Computed values

formula  space group  method  result
Li2PdBr6  P-31m  r2SCAN+rVV10  min. optical phonon freq. 51 cm-1; maximum phonon frequency ω_max at Γ (with NAC) 300 cm-1; total hyperbolic bandwidth 44 cm-1; ω_min of the polar optical modes 127 cm-1
Sc3RuC4  Immm  DFT-r2SCAN  min. optical phonon freq. 188 cm-1; frequency of the highest optical mode at q = 0 neglecting LO–TO splitting 1146 cm-1; r.m.s. frequency √⟨ω²⟩ of the vibrational modes 482 cm-1
KCaBi  P4/nmm  r2SCAN+rVV10  min. optical phonon freq. 56 cm-1; maximum phonon frequency ω_max at Γ (with NAC) 198 cm-1; Ca vibrational wavenumber (in phase with its own images) 166 cm-1
digallium trisulfide  R3m  r2SCAN+rVV10  min. optical phonon freq. 41 cm-1; maximum phonon frequency ω_max at Γ (with NAC) 448 cm-1; total hyperbolic bandwidth 100 cm-1
Pb(N3)Br  Pnma  r2SCAN+rVV10  min. optical phonon freq. 29 cm-1; maximum phonon frequency ω_max at Γ (with NAC) 2191 cm-1; total hyperbolic bandwidth 218 cm-1; ω_min of the polar optical modes 40 cm-1
Be2SnF6  C2  r2SCAN+rVV10  min. optical phonon freq. 93 cm-1; maximum phonon frequency ω_max at Γ (with NAC) 960 cm-1; total hyperbolic bandwidth 407 cm-1
TaO2(ClO2)  P21  r2SCAN+rVV10  min. optical phonon freq. 47 cm-1; maximum phonon frequency ω_max at Γ (with NAC) 960 cm-1; total hyperbolic bandwidth 588 cm-1; ω_min of the polar optical modes 83 cm-1
BaAg2Se2  I41/amd  r2SCAN+rVV10  min. optical phonon freq. 12 cm-1; maximum phonon frequency ω_max at Γ (with NAC) 254 cm-1; Ba vibrational wavenumber (in phase with its own images) 91 cm-1
Li2TeCl6  P-31m  r2SCAN+rVV10  min. optical phonon freq. 80 cm-1; ω_min of the polar optical modes 113 cm-1; negative-permittivity bandwidth in the 30–330 cm⁻¹ range 6 cm-1
potassium calcium bromide  Cmcm  r2SCAN+rVV10  min. optical phonon freq. 43 cm-1; maximum phonon frequency ω_max at Γ (with NAC) 254 cm-1; total hyperbolic bandwidth 117 cm-1
layered perovskite K2MgF4  -  DFT-r2SCAN  min. optical phonon freq. 117 cm-1; negative-permittivity bandwidth in the 30–330 cm⁻¹ range 18 cm-1
ZnCrO4  Cmcm  r2SCAN+rVV10  min. optical phonon freq. 120 cm-1; maximum phonon frequency ω_max at Γ (with NAC) 1024 cm-1; total hyperbolic bandwidth 347 cm-1